- aqueous [PtCl2(OH)4]²⁻, octahedral, singlet: B3LYP-D4/C-PCM with 12 explicit outer waters Pt–Cl bond length (avg.) 2.373 angstrom, Pt–O(H) bond length (avg.) 2.023 angstrom, no. of H-bonds donated to outer H₂O 4, n_HB accepted from outer-shell waters 8